Simulation summary

crystal; symmetry; case; method; result
Zr₃PtB₃; C2/c; treated as non-magnetic; DFT-r2SCAN; cell volume per atom 13.8 A^3/atom
YTa3N6; P63/m; -; DFT-r2SCAN; calculated E_gap 1.41 eV
In2WO5; P21/c; -; DFT-r2SCAN; net magnetic moment μ 0.00 μB per atom
Ba₃Zn₃Bi₄; Pnma; -; DFT-r2SCAN; net magnetic moment μ 0.00 μB per atom